Within harmonic transition-state theory on rev-vdW-DF2, the splitting of SiH<sub>3</sub>CH<sub>3</sub>* into CH<sub>3</sub>* and SiH<sub>3</sub>* on the silicon-terminated (10-12) face of NbSi<sub>2</sub> already carrying 6.5 adsorbed bromine atoms per square nanometer (surface cell area 1.53 nm²) (remark: this method missed its lab check on clean surfaces' barriers; the surface itself rearranges; the layer rearranges into a higher form than its reference, and a lower one may exist) is found to have a log10 of the backward rate constant in s⁻¹ (300 °C, per site at unit coverages) of -0.5 and a log10 of the reaction probability per collision from the gas (300 °C, if the layer doesn't block it) of -17.1.

Within r²SCAN, a freestanding 1.84 nm (100) film of niobium phosphide (space group I4<sub>1</sub>md) (11 atomic layers thick, [010] transport at 300 K, states projected onto atom-centered spheres) (remark: magnetic here, unlike the bulk, perhaps spuriously; functionals differ widely on its moments; very sensitive to the Fermi level) is found to have a share of the ballistic conductance (layer 1 from the top, Nb/P) of 17.4 %, a share of the ballistic conductance (layer 2 from the top, Nb/P) of 10.1 %, a share of the ballistic conductance (layer 3 from the top, Nb/P) of 9.2 %, a share of the ballistic conductance (layer 4 from the top, Nb/P) of 5.2 %, a share of the ballistic conductance (layer 5 from the top, Nb/P) of 5.9 % and a share of the ballistic conductance (layer 6 from the top, Nb/P) of 4.4 %.

Vac<sub>Ga</sub>-P<sub>N</sub> in wurtzite gallium(III) nitride (overall spin moment 1 μB when the defect charge is 0, 0 μB when it is -1) was studied in DD-r2SCAN (remark: the same atoms are lower as another defect; it has rearranged away from the named sites; a lower electronic state was found; such values missed their lab check), where its relaxation energy (charge 0, from the geometry of charge -1) equals 2.12 eV and its relaxation energy (charge -1, from the geometry of charge 0) equals 1.00 eV.

Within PBEsol on r2SCAN+rVV10 geometries, a free-standing (101) slab of tetragonal (P42/nmc) ZrO<sub>2</sub> with 6 cation layers (Miller indices based on a 3.6 × 3.6 × 5.2 Å unit cell, unpassivated, 1 Ba_Zr + 1 V_O per 45 Å² cell, Ba in the surface cation layer) (remark: not checked against measurements) is found to have a solution energy (taking up rock-salt BaO and giving off monoclinic ZrO2) of -1.838 eV per Ba and a change on doping in the vacuum-level step (face near the dopants minus far face) of -1.21 eV.

Within r2SCAN ΔSCF on HSE06 geometries, an O atom (bonded to 3 Ga at 1.87 to 1.92 Å; 3.0 Å from the defect's centre; 4.6 Å into the amorphous InGaZnO4 from the other interface) at an O vacancy (charge +2; 6.5 Å into the amorphous InGaZnO4 from the interface) in a stack of bilayer of a-HfO<sub>2</sub> on top of a-InGaZnO<sub>4</sub> (remark: atoms' shifts narrowly missed their lab check; one small model of the interface) is found to have a core-level O 1s binding-energy shift (relative to the same atom without the defect) of 0.23 eV.

The etch step H(g) → H (on the site's neighbour Ge), with the surface's Ge-Ge parted (the first reaction of H• near the Ge-Ge back bond of (*Ge)2(*GeBr)GeBr) on germanium (100) surface in the 2×1 reconstruction with one bromine atom at each end of every dimer (1.28 nm² surface cell) was studied in r2SCAN+rVV10, where its change in the cell's outward dipole (with the products adsorbed, from the surface before the step) equals -0.04 e Å.

the AlBr<sub>2</sub>I* → AlBr<sub>2</sub>* + I* step on Al-terminated D0₂₃-ZrAl<sub>3</sub>(110) was studied in RPBE//rev-vdW-DF2 (remark: the saddle is mainly another motion than the bond's breaking), where its activation barrier from the adsorbed reactant equals 0.03 eV and its energy of the transition state relative to the gas-phase reactant equals -1.48 eV.

Re<sub>Si</sub> in beta-silicon nitride (charge 0, spin 1/2, about Cs symmetry, nucleus: Re with 5 N at 1.89 to 2.58 Å, part of the defect and with the most spin) was studied in HSE (remark: transition-metal guests' couplings missed their lab check; the orbital term is left out, and may be large), where its axial ¹⁸⁷Re hyperfine coupling b (A∥ = a + 2b) equals -223 MHz.

the elementary step *SiClOCH(CH<sub>3</sub>)<sub>2</sub> → *SiOCH(CH<sub>3</sub>)<sub>2</sub> + *Cl on the Si/Ti-terminated (131) facet of TiSi<sub>2</sub> (C54 structure, a < b < c) was studied in optB88-vdW//rev-vdW-DF2 (remark: not checked against measurements), where its reaction energy (each species adsorbed separately) equals -0.60 eV.

Within r2SCAN+rVV10, the reaction Si-H* + Ni(acac)2 → Si-Ni(acac)* + Hacac (ligand exchange on a hydrogen-ended surface) on Si(100) (2×1) surface with two H per dimer, one on each dimer atom (1.18 nm² surface cell) (remark: a structure isn't fully relaxed; crowded by its periodic images) is found to have a zero-point correction to the activation barrier (from the adsorbed state) of -0.07 eV and a zero-point correction to the transition-state energy (relative to the separated reactants) of -0.08 eV.

Within r2SCAN+rVV10 with HSE06 band edges, Cr<sub>i</sub> in BiSbTe<sub>3</sub> (space group P2/m) (alloy with ordered site occupancies) (remark: an unsure finite-size correction; a lower state may be missing; a charge may not be stable; such peaks were too low in GaN; this method missed its lab check on levels) is found to have an emission peak if radiative (electron capture at charge +2) of 0.27 eV.

Reacted AlHMe2 (split into CH3Al (on F) and CH4 (with no bond to the surface)) on monoclinic HfO<sub>2</sub>(-111) fluorinated to 18.3 F atoms/nm² (coverage 0.76 × 10¹⁴ cm⁻²) was studied in r2SCAN on r2SCAN+rVV10 geometries (remark: the surface is metastable, as it has a lower form; other products may be lower), where its shift of the vacuum level by the adsorbate (relative to the adsorbate-free surface) equals -0.95 eV.

Within HSE, interstitial Mn in hexagonal La2O3 (space group P-3m1) (with the pure elements as reservoirs) (remark: a lower state may be missing; a hybrid suits this metal reservoir poorly; not checked against measurements) is found to have a formation energy with Fermi level in mid gap of 1.20 eV, a most stable charge with Fermi level in mid gap of 2 e, a formation energy with Fermi level at valence band top (charge +4) of -7.02 eV, a formation energy with Fermi level at valence band top (charge +3) of -5.93 eV, a formation energy with Fermi level at valence band top (charge +2) of -4.03 eV and a formation energy with Fermi level at valence band top (charge +1) of 0.04 eV.

Within LAK on r2SCAN geometries, an O atom (bonded to 1 In and 2 Ga at 1.79 to 2.11 Å) in amorphous ternary oxide containing indium and gallium in a mole ratio of 1 to 2 (quenched structure 7, no defects) (remark: such values missed their lab check; a learned potential made the glass) is found to have a quadrupole coupling C_Q of ¹⁷O of 5.18 MHz.

Within HSE, H_i near the interfaces of the HfO<sub>2</sub>/SiO<sub>2</sub>/Si(110) stack (6.5 Å into the Si from interface 1, the upper (110) face of Si against SiO<sub>2</sub>, bonded to 2 Si at charge +1, bonded to 1 Si at charge -1) (remark: one site in one model; this method missed its lab check; includes rebonding) is found to have a mass-weighted displacement ΔQ between the charge states (+1/-1) of 5.2 amu^½ Å.

Within HSE06 ΔSCF on r2SCAN+rVV10 geometries, a Si atom (in CH4Si; bonded to H and C, and to 2 O of the surface) of the adsorbed product of the step O-H* + O-SiH2Me* → (O)2SiHMe* + H2 (earlier: SiH3Me binds at O-H and loses H as H2) on non-crystalline SiO<sub>2</sub> carrying 4.1 OH per nm² of surface (coverage 0.69 × 10¹⁴ cm⁻²) (remark: not checked against measurements; one small patch, and a learned potential made the glass; the surface is metastable, as it has a lower form; the product may have lower forms) is found to have a core-level Si 2p3/2 binding-energy shift (relative to Si bonded to 3 H and C in gaseous SiH3Me) of 1.30 eV.

Within r²SCAN, P<sub>S</sub> in cubic zinc sulphide (overall spin moment 0 μB when the defect charge is +1, 1 μB when it is 0) (remark: the spin is unsure; one charge would lose its carrier to a band; this method missed its lab check) is found to have a transition level above valence band (+1/0) of -0.17 eV and a transition level below conduction band (+1/0) of 2.88 eV.

An O atom (bonded to 2 In and 1 Ga; 3.84 Å from the defect) at interstitial H (charge +1; as a hydroxyl; nearest metals Ga at 2.5 Å, In at 2.7 Å, In at 2.9 Å, Zn at 3.1 Å and Ga at 3.1 Å) in a-InGaZnO (In:Ga:Zn = 2:3:1) was studied in LAK on r2SCAN geometries (remark: such values missed their lab check; a learned potential made the glass), where its quadrupole coupling C_Q of ¹⁷O equals 4.65 MHz.

Ta<sub>Ga</sub> in zincblende gallium(III) arsenide (space group F-43m) (charge +1, spin 1/2, about D2d symmetry, nucleus: Ga with 4 As at 2.44 to 2.48 Å, 4.05 Å from the atom with the most spin, mean of 8 alike) was studied in PBEsol on HSE06 geometries (remark: the isotropic part lacks core polarization), where its isotropic ⁶⁹Ga hyperfine coupling a equals 127 MHz and its axial ⁶⁹Ga hyperfine coupling b (A∥ = a + 2b) equals 4.03 MHz.

Within r²SCAN, H diffusion along the coincidence interface between Rh (111) and the N-terminated (0001) face of WC-type TaN (16:13 supercell match, relative rotation 13.9°, with the strain (1.5% and 1.5%) applied to TaN) (remark: this method missed its lab check; an idealized interface) is found to have a migration barrier of the interstitial H (along [-101]) of 0.32 eV and a migration barrier of the interstitial H (along [1-21]) of 0.32 eV.

Within HSE, N_O defect near the interface between amorphous HfO<sub>2</sub> and the amorphous InGaZn<sub>4</sub>O<sub>7</sub> beneath it (d = 0.2 Å from interface 2 into a-InGaZn<sub>4</sub>O<sub>7</sub>, first shell 2 Hf / 1 Zn) (remark: one site in one model; includes a wider rearrangement of the stack; not converged with the cell's size; this method missed its lab check; includes rebonding) is found to have a vertical level above valence band of amorphous InGaZn4O7 (charge +5 to +4) of 2.85 eV, a relaxation energy after the vertical transition (charge +5 to +4) of 1.84 eV and a mass-weighted displacement ΔQ between the charge states (+5/+4) of 15.5 amu^½ Å.

Interstitial S in TiAl3 (space group I4/mmm) (most stable site, S next to 2 Ti and 4 Al) was studied in r²SCAN, where its vibrational energy ħω of S in the fixed host (lowest of three modes) equals 30 meV, its vibrational energy ħω of S in the fixed host (middle of three modes) equals 47 meV and its vibrational energy ħω of S in the fixed host (highest of three modes) equals 63 meV.

An N atom (in N2, which has no bond to the surface; bonded to N; one of 2 alike) of reacted N2O (split into N2 (with no bond to the surface) and O (on Si)) on Cl-terminated Si<sub>0.5</sub>Ge<sub>0.5</sub>(100)-(2×1) (one Cl per dimer atom) (coverage 0.82 × 10¹⁴ cm⁻²) was studied in r2SCAN ΔSCF on r2SCAN+rVV10 geometries (remark: not checked against measurements; one random arrangement of the alloy; other products may be lower; less sure, as electrons probably drifted into a level that the hole pulls down; a charge-transfer final state, so the main line may lie higher), where its core-level N 1s binding-energy shift (relative to N bonded to N in gaseous N2O) equals -1.70 eV and its final-state (screening) part of the N 1s shift (relative to N bonded to N in gaseous N2O) equals -1.94 eV.

Within r²SCAN, an O atom (bonded to 3 Ga; 2.64 Å from the defect) at interstitial H (charge +1; as a hydroxyl; nearest metals Ga at 2.3 Å, Ga at 2.3 Å, Ga at 2.5 Å, Ga at 2.5 Å and Ga at 3.1 Å) in amorphous Ga2O3 (remark: such values missed their lab check; a learned potential made the glass) is found to have a quadrupole coupling C_Q of ¹⁷O of 5.84 MHz and a field-gradient asymmetry η of 0.39.

AlCl* → Al* + Cl* bond scission on Al/Rh-terminated RhAl (110) pre-covered with 8.9 O nm⁻² (surface cell area 1.01 nm²) was studied in harmonic transition-state theory on r2SCAN+rVV10//rev-vdW-DF2 (remark: the same calculation in rev-vdW-DF2 missed its lab check on clean surfaces' barriers; the saddle has no imaginary mode on a rigid slab; the surface itself rearranges; the layer rearranges into a higher form than its reference, and a lower one may exist; may include a further rebuilding of the surface; any barrier to entering the layer is left out), where its log10 of the reaction probability per collision from the gas (300 °C, if the layer doesn't block it) equals 0.0.

Within PBEsol on HSE06 geometries, W<sub>Hf</sub>-Ga<sub>Hf</sub> in HZO (space group Pc) (polar orthorhombic phase, Hf and Zr in alternate (001) planes, charge -1, spin 1, about C1 symmetry, nucleus: O with 1 W at 2.05 Å, 1 Hf at 2.11 Å and 1 Zr at 2.15 Å, 2.05 Å from the atom with the most spin) is found to have an isotropic ¹⁷O hyperfine coupling a of 3.13 MHz, an axial ¹⁷O hyperfine coupling b (A∥ = a + 2b) of 2.08 MHz, a quadrupole coupling eQVzz/h of ¹⁷O of 2.37 MHz and a net spin on the atom (in its Voronoi cell) of 0.083 electrons.

Within HSE, Ga<sub>P</sub> in zincblende gallium(III) phosphide (space group F-43m) (charge 0, spin 1, about C3v symmetry, nucleus: Ga with 3 P at 2.33 to 2.36 Å and 1 Ga at 2.50 Å, 2.5 Å from the atom with the most spin, mean of 3 alike) (remark: the ground state is unsure; the isotropic part lacks core polarization) is found to have an isotropic ⁶⁹Ga hyperfine coupling a of 181 MHz and an axial ⁶⁹Ga hyperfine coupling b (A∥ = a + 2b) of 33.0 MHz.

Within LAK on r2SCAN geometries, an O atom (bonded to 2 In and 1 Ga; 2.91 Å from the defect) at interstitial H (charge -1; as H on metal; nearest metals In at 1.8 Å, In at 2.0 Å, Ga at 2.4 Å, Ga at 3.3 Å and Ga at 3.6 Å) in amorphous ternary oxide containing indium and gallium in a mole ratio of 2 to 1 (remark: such values missed their lab check; a learned potential made the glass; usually not the lowest form at this charge) is found to have a quadrupole coupling C_Q of ¹⁷O of 4.84 MHz.

initially bare monoclinic WO3(001), after replacing 3.7 O per nm² by 2 Cl each (1.08 nm² cell) was studied in HSE06//r2SCAN+rVV10, where its shift of the vacuum level from the unmodified surface (against the potential deep in the slab) equals 0.43 eV.

Within r2SCAN+rVV10, one HCl molecule in amorphous TiSi2O6 (at one cell's lowest site, centred 2.96 Å from the nearest atom of the undisturbed glass, closest contact H to O 1.66 Å) (remark: not checked against measurements; a learned potential made the glass; for the intact gas, which may also react with the glass) is found to have a solution energy (from the free gas, negative if bound) of -0.58 eV and a zero-point correction to the solution energy of 0.05 eV.

Al(CH3)3 adsorbed on Pt(111) was studied in rev-vdW-DF2 (remark: a bond is so stretched that an adsorbate may be little more than its pieces), where its shortest bond from adsorbate Al to surface Pt equals 2.38 Å, its shortest bond from adsorbate C to surface Pt equals 2.12 Å and its Al-C bond length within the adsorbate equals 1.95 Å.

An O atom (bonded to 1 In, 2 Ga and 1 Zn; 2.84 Å from the defect) at interstitial H (charge -1; as H on metal; nearest metals Ga at 1.7 Å, In at 1.8 Å, Zn at 3.0 Å, In at 3.0 Å and Zn at 3.1 Å) in a-InGaZnO (In:Ga:Zn = 2:1:2) was studied in LAK on r2SCAN geometries (remark: such values missed their lab check; a learned potential made the glass; usually not the lowest form at this charge; includes a lasting rearrangement of the glass), where its quadrupole coupling C_Q of ¹⁷O equals 1.84 MHz.